DFT results

formula & system & method & remark & ε(+1/0) − E$_{VBM}$ (orthorhombic Hf$_{0.5}$Zr$_{0.5}$O$_2$) [eV] \\
\hline
an O vacancy with added H near the interface of orthorhombic Hf0.5Zr0.5O2(100) on amorphous SiO2 & 0.3 Å into the orthorhombic Hf0.5Zr0.5O2 from interface 1 & r2SCAN & one site in one model; a metastable level in HSE06; the same calculation in HSE06 missed its lab check & 4.21 \\